Relaxed structures from a DFT study of Cu substituting for Si at the coincidence interface of B20 CoSi(001) with Ta-terminated WC-type TaN(0001)

They can include metastable forms and reference structures, such as a clean host or a free molecule. Learned potentials proposed many of the starting structures, and made any amorphous part.

A periodic cell (Co80CuN63Si79Ta84), relaxed in r2SCAN with the first 74 atoms held:
307
Lattice="8.7644 0 0 -4.3822 17.5288 0 -0.3116 -1.0505 22.454" pbc="T T T"
Co 3.882 3.992 0.503
Co -0.502 4.121 0.508
Co 3.947 8.681 0.545
Co -0.561 8.758 0.528
Si 7.466 1.862 0.631
Si 3.067 6.29 0.577
Si -1.336 6.476 0.585
Si 2.982 1.716 0.663
Si 3.086 10.933 0.671
Si -1.466 11.014 0.71
Co -0.606 13.179 0.732
Co -0.593 17.106 0.742
Co 4.016 17.264 0.721
Co 4.055 13.082 0.756
Si 3.081 15.164 0.82
Si 1.692 13.062 0.906
Si -1.637 15.138 0.925
Si 1.684 17.248 0.906
Si 1.688 8.6 0.998
Si 1.69 4.043 1.128
Si 6.053 4.155 1.085
Co 0.833 6.434 1.306
Co 5.19 6.435 1.349
Si 6.054 8.641 1.275
Co 0.816 10.894 1.315
Co 5.2 1.917 1.366
Co 0.803 1.946 1.489
Co 0.853 15.151 1.524
Si -2.711 17.23 1.525
Co 5.17 10.843 1.577
Si -2.705 12.961 1.594
Co -3.662 15.147 1.78
N -0.018 4.941 19.437
N -0.019 -0.039 19.543
N 2.909 -0.026 19.532
N 5.828 0.007 19.532
N 7.292 2.448 19.5
N 1.429 2.474 19.473
N 4.379 2.505 19.486
N 2.913 4.954 19.464
N 5.825 4.983 19.461
N -1.473 7.415 19.494
N 1.437 7.44 19.463
N 4.38 7.473 19.518
N 0.001 9.927 19.483
N 2.921 9.933 19.542
N -2.922 9.959 19.544
N -1.463 12.439 19.6
N 1.44 12.474 19.552
N 4.381 12.469 19.633
N -2.93 14.991 19.624
N 0.008 15.025 19.561
N 2.909 14.967 19.618
Ta -1.467 4.138 20.834
Ta 2.89 1.722 20.862
Ta 2.886 6.648 20.875
Ta -1.422 9.074 20.869
Ta 4.372 -0.806 21.004
Ta 7.263 -0.847 20.96
Ta 0.023 1.628 21.005
Ta 5.803 1.726 21.044
Ta 1.437 4.118 21.017
Ta 4.364 4.226 20.956
Ta 0.008 6.552 20.969
Ta 5.821 6.644 21.05
Ta 1.441 9.048 21.025
Ta 4.381 9.159 21.033
Ta 0.008 11.543 21.02
Ta 2.894 11.606 20.99
Ta -1.439 14.159 20.99
Ta 1.46 -0.855 21.132
Ta 1.414 14.095 21.057
Ta -2.907 11.592 21.153
Ta 4.412 14.145 21.185
Co -1.402 5.439 2.618
Co 2.99 5.402 2.648
Co 7.341 1.003 2.738
Si 3.886 3.246 2.737
Si -0.532 3.282 2.739
Si -0.494 7.733 2.709
Si 3.855 7.709 2.716
Co 2.945 9.848 2.704
Co -1.387 9.898 2.743
Co 3.021 1.018 2.824
Si -0.465 12.115 2.866
Si 3.826 12.093 2.91
Co 2.94 14.174 2.886
Si -0.481 16.402 2.948
Co -1.385 14.22 2.981
Si 3.801 16.449 2.97
Si 0.847 5.492 3.464
Si 5.239 5.488 3.478
Si 0.84 9.91 3.527
Si 0.832 1.093 3.643
Si 5.245 1.069 3.588
Co 1.737 3.23 3.611
Co 6.112 3.225 3.588
Co 1.722 7.652 3.581
Co 6.12 7.655 3.575
Si 5.231 9.892 3.623
Si 0.851 14.243 3.712
Co -2.65 12.024 3.784
Co 1.71 12.021 3.776
Si -3.551 14.251 3.825
Co -2.654 16.386 3.832
Co 1.716 16.37 3.812
Co -0.473 4.185 4.845
Co 3.932 4.177 4.847
Si -1.337 6.328 4.882
Si 3.035 6.319 4.868
Co -0.476 8.576 4.875
Co 3.908 8.562 4.876
Co 3.931 -0.201 5.046
Co 8.288 -0.199 5.049
Si 3.042 1.935 4.986
Si 7.417 1.938 4.982
Si -1.326 10.705 5.036
Si 3.034 10.693 5.023
Co -0.466 12.936 5.079
Co 3.898 12.926 5.076
Si -1.337 15.087 5.163
Si 3.027 15.077 5.151
Si 1.648 4.146 5.704
Si 6.07 4.131 5.716
Co 5.186 6.381 5.737
Si 1.654 8.523 5.732
Co 0.785 1.998 5.843
Co 5.209 1.986 5.836
Co 0.774 6.382 5.751
Si 6.066 8.521 5.756
Si 6.057 -0.257 5.912
Si 1.653 -0.24 5.912
Co 0.785 10.751 5.894
Co 5.173 10.759 5.907
Si -2.708 12.888 5.948
Si 1.67 12.884 5.933
Co -3.599 15.143 6.024
Co 0.8 15.128 6.003
Co -1.383 5.452 7.014
Co 2.967 5.458 6.983
Co 2.985 1.097 7.148
Si 3.881 3.325 7.056
Si 3.87 7.7 7.081
Co 2.963 9.817 7.124
Co 7.384 1.092 7.157
Si -0.508 3.332 7.195
Si -0.55 7.661 7.196
Co -1.398 9.81 7.151
Si -0.521 12.055 7.323
Si 3.861 12.053 7.33
Co -1.41 14.216 7.296
Co 2.979 14.209 7.284
Si -0.511 16.472 7.303
Si 3.863 16.485 7.378
Co 1.723 3.31 7.925
Si 0.765 5.513 7.931
Si 5.297 5.55 7.866
Co 1.68 7.638 7.92
Si 0.808 1.185 8.044
Si 5.267 1.189 8.012
Co 6.174 3.279 8.021
Co 6.092 7.632 7.973
Si 0.824 9.857 8.005
Si 5.267 9.875 8.012
Co 1.716 11.981 8.148
Si 0.851 14.27 8.139
Co -2.648 12.001 8.191
Si -3.557 14.288 8.155
Co 1.754 16.43 8.191
Co -2.666 16.474 8.162
Co 3.988 4.249 9.073
Si 3.008 6.339 9.173
Co 3.936 8.575 9.207
Si 3.065 2.067 9.333
Co 3.938 -0.07 9.357
Co -0.407 4.174 9.414
Co -0.462 8.598 9.36
Co -0.484 12.98 9.489
Co 3.882 12.969 9.514
Co 8.278 -0.046 9.575
Si 3.048 10.645 9.615
Si -1.35 15.208 9.622
Si -1.338 10.721 9.746
Si 3.016 15.134 9.834
Si 7.412 2.132 9.902
Cu -1.397 6.365 9.931
Si 1.985 4.292 9.96
Si 6.045 4.425 10.02
Si 1.831 8.422 10.03
Co 1.007 6.33 10.117
Co 4.896 6.406 10.137
Si 6.034 8.368 10.122
Si 6.014 -0.034 10.218
Si 1.776 0.059 10.18
Co 0.968 2.248 10.173
Co 5.1 2.253 10.154
Si 1.647 12.818 10.246
Co 0.864 10.554 10.283
Co 5.219 10.653 10.287
Si -2.722 12.986 10.25
Co 0.768 15.211 10.316
Co -3.514 15.279 10.334
Ta 4.33 4.141 12.107
Ta 2.875 6.585 12.123
Ta 2.903 1.578 12.174
Ta 7.304 4.043 12.224
Ta 4.324 9.117 12.197
Ta -1.445 9.229 12.213
Ta -0.02 1.508 12.278
Ta 5.846 1.577 12.338
Ta 1.374 4.108 12.298
Ta -0.053 6.622 12.287
Ta 5.86 6.617 12.294
Ta 2.925 11.63 12.251
Ta 0.005 11.739 12.308
Ta 4.359 14.07 12.328
Ta -1.453 14.162 12.251
Ta 2.931 16.561 12.285
Ta -0.012 16.671 12.281
Ta 1.446 9.201 12.373
Ta -2.936 11.648 12.437
Ta 1.484 14.169 12.422
Ta -2.966 16.584 12.441
N 1.441 2.406 13.705
N 4.357 2.443 13.682
N 5.815 4.933 13.675
N -0.046 4.971 13.735
N 2.899 4.96 13.663
N -1.478 7.506 13.733
N 1.44 7.458 13.711
N 4.368 7.464 13.689
N -0.014 -0.101 13.827
N 2.906 -0.064 13.771
N 5.828 -0.093 13.775
N 7.299 2.429 13.757
N -0.022 10.01 13.765
N 2.922 9.97 13.758
N 5.827 9.952 13.751
N -1.466 12.496 13.813
N 1.452 12.461 13.807
N 4.382 12.451 13.844
N -2.93 14.924 13.811
N 2.933 14.947 13.84
N -0.014 14.982 13.787
Ta 2.907 1.613 15.149
Ta 1.44 4.115 15.142
Ta 4.361 4.117 15.107
Ta 7.282 4.114 15.143
Ta 2.906 6.626 15.118
Ta 5.823 6.628 15.146
Ta -0.016 1.605 15.187
Ta 5.825 1.608 15.184
Ta -0.02 6.635 15.155
Ta -1.475 9.137 15.174
Ta 1.448 9.131 15.194
Ta 4.37 9.126 15.171
Ta -0.01 11.642 15.225
Ta 2.914 11.632 15.224
Ta -1.466 14.137 15.236
Ta -0.013 16.639 15.21
Ta 2.91 16.63 15.228
Ta -2.928 11.633 15.257
Ta 1.453 14.133 15.258
Ta 4.376 14.126 15.264
Ta -2.93 16.628 15.251
N 7.288 2.446 16.615
N 1.445 2.453 16.606
N 4.366 2.459 16.597
N -0.014 4.953 16.589
N 2.906 4.956 16.573
N 5.82 4.958 16.581
N -1.48 7.458 16.605
N 1.449 7.458 16.6
N 4.368 7.461 16.6
N -0.009 9.964 16.639
N 2.916 9.962 16.648
N -0.012 -0.059 16.671
N 2.909 -0.052 16.653
N 5.83 -0.052 16.656
N 5.827 9.96 16.653
N -1.471 12.471 16.694
N 1.456 12.466 16.684
N 4.374 12.467 16.708
N -2.931 14.965 16.71
N -0.012 14.975 16.686
N 2.918 14.966 16.704
Ta 2.907 1.628 18.047
Ta -1.48 4.125 18.022
Ta 1.446 4.127 18.043
Ta 4.367 4.135 18.031
Ta -0.014 6.62 18.042
Ta 2.91 6.625 18.028
Ta -0.017 1.619 18.078
Ta 5.827 1.63 18.08
Ta 5.825 6.629 18.058
Ta -1.473 9.122 18.062
Ta 1.455 9.125 18.082
Ta 4.375 9.13 18.094
Ta -0.007 11.631 18.117
Ta 2.917 11.631 18.127
Ta -1.467 14.141 18.148
Ta 1.453 14.142 18.145
Ta -2.934 16.647 18.146
Ta 2.909 16.647 18.119
Ta -0.011 16.659 18.111
Ta -2.93 11.634 18.16
Ta 4.375 14.138 18.187

A periodic cell (Co80CuN63Si79Ta84), relaxed in r2SCAN with the first 74 atoms held:
307
Lattice="8.7644 0 0 -4.3822 17.5288 0 -0.3116 -1.0505 22.454" pbc="T T T"
Co 3.882 3.992 0.503
Co -0.502 4.121 0.508
Co 3.947 8.681 0.545
Co -0.561 8.758 0.528
Si 7.466 1.862 0.631
Si 3.067 6.29 0.577
Si -1.336 6.476 0.585
Si 2.982 1.716 0.663
Si 3.086 10.933 0.671
Si -1.466 11.014 0.71
Co -0.606 13.179 0.732
Co -0.593 17.106 0.742
Co 4.016 17.264 0.721
Co 4.055 13.082 0.756
Si 3.081 15.164 0.82
Si 1.692 13.062 0.906
Si -1.637 15.138 0.925
Si 1.684 17.248 0.906
Si 1.688 8.6 0.998
Si 1.69 4.043 1.128
Si 6.053 4.155 1.085
Co 0.833 6.434 1.306
Co 5.19 6.435 1.349
Si 6.054 8.641 1.275
Co 0.816 10.894 1.315
Co 5.2 1.917 1.366
Co 0.803 1.946 1.489
Co 0.853 15.151 1.524
Si -2.711 17.23 1.525
Co 5.17 10.843 1.577
Si -2.705 12.961 1.594
Co -3.662 15.147 1.78
N -0.018 4.941 19.437
N -0.019 -0.039 19.543
N 2.909 -0.026 19.532
N 5.828 0.007 19.532
N 7.292 2.448 19.5
N 1.429 2.474 19.473
N 4.379 2.505 19.486
N 2.913 4.954 19.464
N 5.825 4.983 19.461
N -1.473 7.415 19.494
N 1.437 7.44 19.463
N 4.38 7.473 19.518
N 0.001 9.927 19.483
N 2.921 9.933 19.542
N -2.922 9.959 19.544
N -1.463 12.439 19.6
N 1.44 12.474 19.552
N 4.381 12.469 19.633
N -2.93 14.991 19.624
N 0.008 15.025 19.561
N 2.909 14.967 19.618
Ta -1.467 4.138 20.834
Ta 2.89 1.722 20.862
Ta 2.886 6.648 20.875
Ta -1.422 9.074 20.869
Ta 4.372 -0.806 21.004
Ta 7.263 -0.847 20.96
Ta 0.023 1.628 21.005
Ta 5.803 1.726 21.044
Ta 1.437 4.118 21.017
Ta 4.364 4.226 20.956
Ta 0.008 6.552 20.969
Ta 5.821 6.644 21.05
Ta 1.441 9.048 21.025
Ta 4.381 9.159 21.033
Ta 0.008 11.543 21.02
Ta 2.894 11.606 20.99
Ta -1.439 14.159 20.99
Ta 1.46 -0.855 21.132
Ta 1.414 14.095 21.057
Ta -2.907 11.592 21.153
Ta 4.412 14.145 21.185
Co -1.404 5.433 2.614
Co 2.989 5.395 2.644
Co 7.334 0.99 2.732
Si 3.881 3.235 2.73
Si -0.537 3.272 2.732
Si -0.496 7.728 2.708
Si 3.854 7.705 2.717
Co 2.944 9.841 2.705
Co -1.389 9.892 2.746
Co 3.016 1.008 2.821
Si -0.471 12.105 2.872
Si 3.821 12.082 2.916
Co 2.933 14.162 2.888
Si -0.491 16.387 2.948
Co -1.394 14.209 2.986
Si 3.791 16.434 2.972
Si 0.845 5.48 3.457
Si 5.237 5.476 3.472
Si 0.837 9.897 3.531
Si 5.238 1.048 3.583
Si 0.822 1.072 3.638
Co 1.734 3.214 3.599
Co 6.109 3.207 3.577
Co 1.722 7.644 3.578
Co 6.117 7.645 3.573
Si 5.227 9.879 3.626
Si 0.842 14.223 3.718
Co -2.656 12.009 3.793
Co 1.705 12.002 3.788
Si -3.563 14.235 3.832
Co 1.707 16.346 3.813
Co -2.663 16.364 3.834
Co -0.479 4.165 4.833
Co 3.929 4.157 4.834
Si -1.34 6.311 4.873
Si 3.037 6.303 4.859
Co 3.908 8.543 4.885
Co -0.48 8.559 4.878
Co 3.917 -0.225 5.042
Co 8.277 -0.226 5.048
Si 3.031 1.91 4.975
Si 7.405 1.908 4.971
Si -1.335 10.686 5.05
Si 3.026 10.67 5.038
Co -0.481 12.914 5.091
Co 3.891 12.903 5.088
Si -1.361 15.058 5.179
Si 3.015 15.053 5.164
Si 1.647 4.122 5.683
Si 6.064 4.103 5.699
Co 0.777 6.359 5.732
Co 5.188 6.363 5.73
Si 1.654 8.496 5.737
Co 0.773 1.971 5.826
Co 5.197 1.956 5.825
Si 6.064 8.492 5.765
Si 1.626 -0.272 5.913
Co 0.777 10.716 5.912
Co 5.164 10.722 5.919
Si 1.654 12.85 5.949
Si 1.658 17.238 5.91
Si -2.727 12.857 5.97
Co 0.78 15.09 6.01
Co -3.621 15.114 6.051
Si 3.867 3.289 7.038
Co -1.39 5.422 6.999
Co 2.976 5.429 6.969
Co 2.96 1.068 7.132
Co 7.37 1.059 7.145
Si 3.87 7.656 7.098
Co 2.959 9.767 7.139
Si -0.534 3.297 7.159
Si -0.535 7.641 7.172
Co -1.4 9.768 7.162
Si -0.526 12.023 7.335
Si 3.851 12.005 7.345
Co -1.449 14.179 7.319
Co 2.96 14.165 7.285
Si -0.537 16.444 7.291
Si 3.827 16.434 7.446
Si 5.276 5.492 7.827
Co 1.704 3.284 7.893
Si 0.796 5.459 7.865
Co 1.676 7.593 7.935
Si 5.249 1.139 7.999
Si 0.786 1.173 8.031
Co 6.144 3.227 7.985
Co 6.134 7.563 8.028
Si 0.813 9.8 8.03
Si 5.252 9.821 8.022
Co -2.646 11.94 8.201
Co 1.708 11.926 8.161
Si -3.651 14.276 8.225
Si 0.866 14.259 8.17
Co 1.691 16.433 8.156
Co -2.691 16.462 8.16
Co 3.974 4.211 9.057
Si 3.029 6.296 9.208
Co 3.92 8.507 9.242
Co 3.9 -0.095 9.34
Si 3.023 2.037 9.312
Co -0.522 4.222 9.34
Co -0.491 8.483 9.418
Co -0.479 12.931 9.487
Co 8.299 0.01 9.583
Si 3.033 10.568 9.646
Co 3.907 12.743 9.55
Si -1.37 15.163 9.562
Si -1.333 10.689 9.751
Si 7.379 2.113 9.934
Si 1.962 4.249 9.933
Si -1.37 6.317 9.86
Si 6.001 4.269 10.019
Cu 3.009 15.06 9.973
Co 5.045 2.164 10.132
Co 0.926 6.225 10.07
Co 5.027 6.333 10.078
Si 1.787 8.322 10.084
Si 6.006 -0.121 10.202
Si 1.764 0.066 10.181
Co 0.927 2.271 10.161
Si 6.003 8.399 10.152
Si 1.689 12.863 10.228
Si -2.713 12.997 10.236
Co 0.848 10.507 10.291
Co 5.232 10.608 10.303
Co 0.643 15.194 10.33
Co -3.419 15.302 10.366
Ta 4.35 4.154 12.111
Ta 2.898 6.631 12.127
Ta 2.909 1.599 12.165
Ta 7.324 4.06 12.233
Ta 4.335 9.138 12.232
Ta -1.444 9.25 12.227
Ta -1.45 14.184 12.245
Ta -0.017 1.538 12.28
Ta 5.855 1.593 12.324
Ta 1.405 4.143 12.302
Ta -0.034 6.674 12.27
Ta 5.875 6.654 12.293
Ta 2.917 11.639 12.262
Ta 0.006 11.754 12.293
Ta 4.361 14.09 12.311
Ta 2.932 16.594 12.294
Ta -0.011 16.687 12.279
Ta 1.463 9.234 12.389
Ta -2.937 11.668 12.424
Ta 1.466 14.186 12.41
Ta -2.962 16.598 12.44
N 1.449 2.428 13.703
N 4.367 2.459 13.675
N -0.032 4.998 13.729
N 2.911 4.976 13.66
N 5.832 4.951 13.672
N -1.47 7.52 13.732
N 1.451 7.48 13.718
N 4.379 7.477 13.707
N -0.015 -0.084 13.824
N 5.83 -0.075 13.773
N 2.909 -0.045 13.774
N 7.308 2.452 13.752
N -0.018 10.024 13.768
N 2.93 9.988 13.78
N 5.83 9.97 13.758
N -1.463 12.51 13.807
N 1.455 12.476 13.8
N 4.38 12.469 13.835
N -2.927 14.941 13.806
N -0.017 15.001 13.786
N 2.931 14.966 13.829
Ta 2.911 1.627 15.146
Ta 1.447 4.131 15.141
Ta 4.369 4.131 15.106
Ta 7.29 4.13 15.144
Ta 2.913 6.639 15.122
Ta -0.01 1.62 15.186
Ta 5.829 1.622 15.179
Ta -0.012 6.649 15.155
Ta 5.831 6.639 15.152
Ta 1.453 9.145 15.202
Ta 4.376 9.14 15.183
Ta -1.47 9.15 15.177
Ta 2.917 11.647 15.225
Ta -0.008 11.656 15.222
Ta -1.466 14.149 15.233
Ta -2.929 16.641 15.249
Ta 2.911 16.643 15.225
Ta -0.012 16.653 15.209
Ta -2.927 11.648 15.253
Ta 1.454 14.147 15.252
Ta 4.376 14.14 15.256
N 1.449 2.463 16.605
N 4.37 2.468 16.595
N 7.291 2.455 16.613
N -0.009 4.964 16.588
N 2.911 4.964 16.573
N 5.825 4.966 16.582
N -1.475 7.466 16.607
N 1.453 7.466 16.603
N 4.372 7.469 16.605
N -0.007 9.975 16.642
N -0.011 -0.05 16.669
N 2.911 -0.043 16.652
N 5.831 -0.042 16.655
N 2.919 9.973 16.652
N 5.831 9.972 16.655
N -1.469 12.48 16.692
N 1.456 12.476 16.683
N 4.376 12.477 16.706
N -2.931 14.974 16.707
N -0.01 14.984 16.684
N 2.918 14.975 16.7
Ta 2.909 1.633 18.046
Ta -1.478 4.129 18.022
Ta 1.448 4.132 18.043
Ta 4.37 4.139 18.031
Ta -0.012 6.624 18.043
Ta 2.912 6.629 18.03
Ta -0.015 1.624 18.077
Ta 5.828 1.635 18.079
Ta 5.828 6.633 18.06
Ta -1.472 9.127 18.063
Ta 1.456 9.13 18.084
Ta 4.377 9.135 18.097
Ta -0.006 11.636 18.116
Ta 2.918 11.637 18.128
Ta -1.466 14.146 18.146
Ta 1.453 14.147 18.143
Ta -2.933 16.652 18.145
Ta -0.01 16.664 18.11
Ta 2.91 16.652 18.117
Ta -2.929 11.64 18.16
Ta 4.376 14.143 18.184

A periodic cell (Co80CuN63Si79Ta84), relaxed in r2SCAN with the first 74 atoms held:
307
Lattice="8.7644 0 0 -4.3822 17.5288 0 -0.3116 -1.0505 22.454" pbc="T T T"
Co 3.882 3.992 0.503
Co -0.502 4.121 0.508
Co 3.947 8.681 0.545
Co -0.561 8.758 0.528
Si 7.466 1.862 0.631
Si 3.067 6.29 0.577
Si -1.336 6.476 0.585
Si 2.982 1.716 0.663
Si 3.086 10.933 0.671
Si -1.466 11.014 0.71
Co -0.606 13.179 0.732
Co -0.593 17.106 0.742
Co 4.016 17.264 0.721
Co 4.055 13.082 0.756
Si 3.081 15.164 0.82
Si 1.692 13.062 0.906
Si -1.637 15.138 0.925
Si 1.684 17.248 0.906
Si 1.688 8.6 0.998
Si 1.69 4.043 1.128
Si 6.053 4.155 1.085
Co 0.833 6.434 1.306
Co 5.19 6.435 1.349
Si 6.054 8.641 1.275
Co 0.816 10.894 1.315
Co 5.2 1.917 1.366
Co 0.803 1.946 1.489
Co 0.853 15.151 1.524
Si -2.711 17.23 1.525
Co 5.17 10.843 1.577
Si -2.705 12.961 1.594
Co -3.662 15.147 1.78
N -0.018 4.941 19.437
N -0.019 -0.039 19.543
N 2.909 -0.026 19.532
N 5.828 0.007 19.532
N 7.292 2.448 19.5
N 1.429 2.474 19.473
N 4.379 2.505 19.486
N 2.913 4.954 19.464
N 5.825 4.983 19.461
N -1.473 7.415 19.494
N 1.437 7.44 19.463
N 4.38 7.473 19.518
N 0.001 9.927 19.483
N 2.921 9.933 19.542
N -2.922 9.959 19.544
N -1.463 12.439 19.6
N 1.44 12.474 19.552
N 4.381 12.469 19.633
N -2.93 14.991 19.624
N 0.008 15.025 19.561
N 2.909 14.967 19.618
Ta -1.467 4.138 20.834
Ta 2.89 1.722 20.862
Ta 2.886 6.648 20.875
Ta -1.422 9.074 20.869
Ta 4.372 -0.806 21.004
Ta 7.263 -0.847 20.96
Ta 0.023 1.628 21.005
Ta 5.803 1.726 21.044
Ta 1.437 4.118 21.017
Ta 4.364 4.226 20.956
Ta 0.008 6.552 20.969
Ta 5.821 6.644 21.05
Ta 1.441 9.048 21.025
Ta 4.381 9.159 21.033
Ta 0.008 11.543 21.02
Ta 2.894 11.606 20.99
Ta -1.439 14.159 20.99
Ta 1.46 -0.855 21.132
Ta 1.414 14.095 21.057
Ta -2.907 11.592 21.153
Ta 4.412 14.145 21.185
Co -1.402 5.435 2.615
Co 2.99 5.398 2.644
Co 7.336 0.995 2.736
Si 3.881 3.236 2.732
Si -0.536 3.275 2.735
Si -0.493 7.73 2.708
Si 3.857 7.708 2.717
Co 2.947 9.844 2.705
Co -1.386 9.894 2.744
Co 3.015 1.011 2.824
Si -0.467 12.109 2.868
Si 3.825 12.086 2.912
Co 2.938 14.167 2.886
Si -0.486 16.395 2.95
Co -1.387 14.214 2.983
Si 3.796 16.441 2.973
Si 0.846 5.483 3.458
Si 5.238 5.48 3.473
Si 0.841 9.902 3.529
Si 0.824 1.083 3.645
Si 5.239 1.056 3.587
Co 1.734 3.217 3.604
Co 6.109 3.213 3.579
Co 1.724 7.649 3.578
Co 6.121 7.649 3.574
Si 5.232 9.883 3.624
Si 0.848 14.231 3.713
Co -2.651 12.013 3.787
Co 1.71 12.008 3.781
Si -3.556 14.24 3.826
Co -2.66 16.376 3.838
Co 1.711 16.357 3.816
Co -0.476 4.169 4.838
Co 3.927 4.163 4.834
Si -1.335 6.315 4.873
Si 3.042 6.311 4.857
Co -0.474 8.566 4.877
Co 3.914 8.552 4.884
Si 3.024 1.915 4.989
Si 7.406 1.923 4.982
Si -1.327 10.693 5.045
Si 3.033 10.679 5.034
Co 3.919 -0.215 5.05
Co 8.278 -0.21 5.054
Co -0.469 12.922 5.084
Co 3.897 12.91 5.081
Si -1.345 15.072 5.167
Si 3.022 15.062 5.155
Si 1.646 4.129 5.69
Si 6.061 4.113 5.699
Co 0.782 6.371 5.729
Co 5.191 6.375 5.729
Si 1.662 8.509 5.736
Co 5.19 1.956 5.825
Si 6.072 8.502 5.765
Si 1.63 -0.258 5.924
Si 6.045 -0.276 5.92
Co 0.771 1.98 5.854
Co 0.786 10.728 5.907
Co 5.174 10.734 5.916
Si 1.666 12.862 5.937
Si -2.711 12.868 5.953
Co -3.609 15.122 6.029
Co 0.794 15.109 6.008
Si 3.863 3.301 7.039
Co -1.383 5.434 6.999
Co 2.978 5.448 6.968
Si 3.881 7.674 7.095
Co 2.97 9.788 7.14
Co 2.946 1.071 7.154
Co 7.368 1.077 7.157
Si -0.541 3.298 7.2
Si -0.529 7.654 7.17
Co -1.392 9.783 7.165
Si -0.519 12.031 7.328
Si 3.86 12.026 7.336
Co -1.413 14.194 7.298
Co 2.974 14.179 7.284
Si -0.522 16.455 7.299
Si 3.859 16.466 7.393
Si 5.284 5.5 7.828
Co 1.71 3.301 7.903
Co 6.105 3.267 7.939
Si 0.809 5.487 7.865
Co 1.686 7.616 7.931
Si 5.265 1.171 8.027
Co 6.141 7.573 8.029
Si 0.819 9.815 8.026
Si 5.265 9.843 8.02
Si 0.722 1.195 8.121
Si 0.852 14.251 8.143
Co 1.715 11.948 8.154
Co -2.643 11.97 8.193
Si -3.562 14.259 8.156
Co -2.678 16.45 8.17
Co 1.754 16.408 8.198
Co 3.971 4.234 9.059
Si 3.047 6.323 9.201
Co 3.941 8.53 9.236
Co 3.92 -0.104 9.343
Si 3.002 2.042 9.307
Co -0.458 4.289 9.319
Co -0.483 8.496 9.416
Co 3.877 12.936 9.517
Co -0.479 12.956 9.49
Si 3.042 10.614 9.624
Si -1.341 15.187 9.611
Co 8.308 -0.256 9.662
Si -1.335 10.691 9.743
Si 1.97 4.294 9.937
Si -1.364 6.32 9.86
Si 3.017 15.088 9.866
Cu 7.363 2.079 9.984
Si 6.037 4.203 9.995
Co 0.952 6.284 10.091
Co 5.043 6.32 10.081
Si 1.825 8.367 10.069
Si 6.033 0.012 10.202
Si 1.768 0.067 10.173
Co 4.952 2.182 10.174
Co 0.978 2.303 10.207
Si 6.006 8.406 10.154
Si 1.645 12.794 10.247
Si -2.713 12.967 10.249
Co 0.856 10.517 10.286
Co 5.214 10.647 10.292
Co -3.478 15.221 10.333
Co 0.763 15.205 10.311
Ta 4.351 4.157 12.108
Ta 2.897 6.619 12.129
Ta 2.898 1.603 12.169
Ta 7.33 4.047 12.211
Ta 4.327 9.135 12.227
Ta -1.445 9.244 12.229
Ta -1.456 14.168 12.25
Ta -0.021 1.523 12.265
Ta 5.828 1.585 12.332
Ta 1.397 4.134 12.303
Ta 5.877 6.65 12.293
Ta -0.04 6.658 12.277
Ta 2.928 11.632 12.256
Ta 0.004 11.747 12.307
Ta 4.36 14.071 12.33
Ta 2.907 16.57 12.29
Ta -0.018 16.679 12.264
Ta 1.457 9.221 12.39
Ta -2.94 11.657 12.445
Ta 1.479 14.172 12.413
Ta -2.974 16.594 12.422
N 1.444 2.423 13.7
N 7.303 2.447 13.742
N 4.354 2.457 13.679
N 5.826 4.947 13.668
N -0.033 4.987 13.732
N 2.909 4.972 13.664
N -1.472 7.514 13.735
N 1.447 7.473 13.72
N 4.376 7.474 13.705
N -0.021 -0.093 13.815
N 2.901 -0.054 13.762
N 5.823 -0.084 13.768
N -0.02 10.019 13.773
N 2.926 9.982 13.776
N 5.83 9.962 13.765
N -1.466 12.502 13.814
N 1.452 12.467 13.808
N 4.382 12.458 13.85
N -2.933 14.932 13.804
N -0.016 14.991 13.78
N 2.929 14.953 13.839
Ta 2.906 1.621 15.145
Ta 1.445 4.125 15.141
Ta 4.366 4.127 15.105
Ta 7.287 4.125 15.137
Ta 2.911 6.634 15.122
Ta -0.015 1.613 15.178
Ta 5.826 1.617 15.176
Ta -0.014 6.642 15.157
Ta 5.828 6.634 15.151
Ta -1.472 9.144 15.18
Ta 1.451 9.139 15.202
Ta 4.374 9.134 15.183
Ta 2.915 11.641 15.229
Ta -0.01 11.65 15.227
Ta -1.468 14.146 15.233
Ta -2.933 16.636 15.242
Ta -0.016 16.647 15.204
Ta 2.908 16.638 15.223
Ta -2.927 11.641 15.262
Ta 1.452 14.141 15.256
Ta 4.374 14.134 15.263
N 2.908 -0.047 16.648
N 1.446 2.458 16.603
N 4.367 2.464 16.594
N 7.289 2.452 16.609
N -0.012 4.959 16.588
N 2.909 4.961 16.574
N 5.824 4.962 16.58
N -1.476 7.462 16.608
N 1.452 7.462 16.604
N 4.371 7.465 16.605
N -0.008 9.97 16.644
N -0.012 -0.053 16.665
N 5.828 -0.046 16.652
N 2.918 9.969 16.653
N 5.83 9.966 16.658
N -1.47 12.478 16.695
N 1.455 12.473 16.686
N 4.375 12.473 16.71
N -2.932 14.972 16.707
N -0.012 14.982 16.684
N 2.916 14.972 16.702
Ta 2.908 1.631 18.045
Ta -1.479 4.126 18.02
Ta 1.447 4.129 18.042
Ta 4.369 4.136 18.03
Ta -0.013 6.622 18.043
Ta 2.911 6.627 18.03
Ta -0.016 1.622 18.075
Ta 5.827 1.633 18.077
Ta 5.827 6.631 18.06
Ta -1.472 9.124 18.065
Ta 1.456 9.128 18.084
Ta 4.376 9.133 18.098
Ta -0.007 11.634 18.118
Ta 2.917 11.634 18.129
Ta -1.467 14.145 18.147
Ta 1.452 14.146 18.145
Ta -2.934 16.65 18.143
Ta -0.011 16.663 18.108
Ta 2.909 16.651 18.117
Ta -2.929 11.638 18.162
Ta 4.375 14.142 18.186
